* K4CdAsP (R3m, rhombohedral): r2SCAN+rVV10 heat of formation -0.5 eV atom⁻¹
* ordered Cs1.5Rb0.5LiP (Pm, monoclinic): GGA-PBEsol electron band mass 0.22 m_0
* LaAuCdSb2 (P3m1, trigonal): HSE (remark: doubtful) electron band mass 0.70 m_0
* B5N4P (I-4, tetragonal): HSE calculated E_gap 4.3 eV
* L12 TiIr3 (Pm-3m), +2% biaxial strain in the (111) plane, other dimensions held: MS2 calculated E_gap 0.0 eV
* Mg2Y2ZnAu3 (I4mm): r²SCAN electronic density of states near the Fermi level (within about 0.2 eV) 0.460 states/eV per atom
* ordered ZnYCuAs1.5P0.5 (Cm, monoclinic), biaxial ε_∥ = -1%, (001) plane: r²SCAN d_max from Y to its first coordination shell 3.548 Å, strain along the (001) plane normal 1.081 %
* SrSn5Te6 (C2/m): WC electron band mass 0.12 m_0